## Cu₁₅Zn₂₀FeS₃₆ (space group P3m1)
DFT-r2SCAN results
B0: 83 GPa

## TlPb₂BiAsF₅ (space group R3m), NM calculation
rev-vdW-DF2 results
density: 7.58 g cm⁻³

## SbO2 (space group R32)
r²SCAN+rVV10 results
ΔEf: -1.36 eV atom⁻¹
experiment: Sb2O4 (cervantite, Pna21): formation enthalpy = -907.5 kJ/mol (298.15 K)

## Ba4HgSi (space group P21/m)
DFT-PBEsol results
cell volume per atom: 37.9 A^3/atom

## TiTc₂Si (space group Fm3̄m)
DFT-r2SCAN results
ΔEf: -0.59 eV atom⁻¹

## Ca3(BO3)2 (space group R-3c)
r²SCAN, Reuss's bound at 300 K results
bulk modulus (Reuss bound) at room temperature calculated with r²SCAN: 78.9 GPa

## TaVTc₂ (space group Fm3̄m)
r²SCAN, from the optical spectrum results
Drude plasma energy ħω_p: 4.28 eV

## YZn₅ (space group P6/mmm)
DFT-r2SCAN results
density: 6.95 g cm⁻³
E_compound − E_competing phases: -5 meV/atom
E_coh per atom: 2.25 eV atom⁻¹
electronic density of states at the Fermi level N(EF): 0.29 per eV per atom

## Ba₂C₁₂HF (space group P6̄m2)
DFT-r2SCAN results
cell volume per atom: 11.4 A^3/atom

## KAg3Au2 (space group P6/mmm)
DFT-r2SCAN results
shear modulus G: 27 GPa
modulus of elasticity in tension: 72 GPa

## Fe₂TiO₅ (space group Cmc2₁)
r²SCAN+U, with HSE06's ε∞ results
frequency of the highest optical mode at the Γ point (LO–TO splitting included): 834 cm^-1
refractive index for light polarised along the slowest principal axis: 2.30

## LaSnBi (space group Cmcm), spin-orbit: if heavy
the Boltzmann equation for a metal (r²SCAN, scaled by Ziman's formula, with PBEsol's spin-orbit correction) results
Ziman resistivity ρe-ph at T = 77 K (r²SCAN plus SOC correction, if any): 7.84 μΩ·cm

## Gd2CdO4 (space group Fd-3m)
DFT-HSE06 results
calculated energy band gap: 3.77 eV

## Cd₂SeS (space group P3m1), temperature: 300
DFT-HSE06 results
maximum directional lattice thermal conductivity κ_lat at room temperature (BTE with HSE06 force constants): 10.53 W/m-K
average isotopically pure lattice thermal conductivity at room temperature (BTE, HSE06): 10.29 W/m-K
HSE06-BTE ratio of four-phonon to total scattering for heat-conducting modes at room temperature: 33.1 %
HSE06 BTE mean free path Λ50 at 50% thermal conductivity accumulation at room temperature: 278.8 nm
lattice thermal conductivity along the a axis at room temperature from the Boltzmann transport equation with HSE06: 9.81 W/m-K
BTE-calculated LTC along the b axis at room temperature using HSE06: 9.81 W/m-K

## La₉Al₅S₂₁ (space group R3)
DFT-r2SCAN results
static k value: 16.9

## VO(AsO₄) (space group C2), temperature: 300
r²SCAN+U results
r²SCAN+U Boltzmann transport lattice thermal conductivity κ_lat along [001] at room temperature: 7.19 W/m-K